clean InAs(110) surface, recoil ejection of In from the surface, 6.49 eV primary knock-on atom In, 0.72 Å deeper than the outermost atom, 3 In–As bonds to the slab, directed along the normal toward vacuum, 1.57 nm² cell, 0 K, one simulation / r2SCAN molecular dynamics / strongest attractive force pulling the indium atom back towards the surface: 2.11 eV/Å / upward displacement of the In atom at maximum force: 1.15 Å / polar emission angle as the In comes clear of the surface: 6 ° / surface-parallel component of the In kinetic energy at escape: 0.02 eV / slab kinetic energy at the moment of In escape: 0.39 eV / largest slab-atom displacement at the moment the ejected In comes clear: 0.80 Å